First-principles data

formula & space group & case & theory & E$_{form}$ [eV atom⁻¹] \\
\hline
Ta4Si3O16 & I-43m & - & DFT (r2SCAN) & -3.0 \\
LaPd2 & Fd-3m & - & DFT (r2SCAN) & -0.8 \\
Nb & - & no spin & DFT (r2SCAN) & 0.0 \\
HgRaTe$_{2}$ & I4/mcm, tetragonal & - & r2SCAN+rVV10 & -1.1 \\
Al$_{8}$Ga$_{8}$GeSi$_{3}$Sb$_{8}$Te$_{4}$ & P222, orthorhombic & - & r2SCAN+rVV10 & -0.2 \\
SrCa4Ni5B5N5 & P4/n & - & r2SCAN+rVV10 & -1.0 \\
PdBaSe$_{2}$ & Cmcm, orthorhombic & - & r2SCANh & -1.4 \\
Sc8Al & Cmcm & - & DFT (r2SCAN) & -0.1 \\
CdLi$_{2}$SiSe$_{4}$ & I$\bar{4}$, tetragonal & - & DFT (r2SCAN) & -1.0 \\
Rb3AuIn8 & I-4m2 & - & r2SCAN+rVV10 & -0.2 \\
WTa$_{8}$N$_{15}$ & C2/m, monoclinic & no spin & DFT (r2SCAN) & -1.2 \\
NbMoPS2 & Pnma & - & DFT (r2SCAN) & -1.0 \\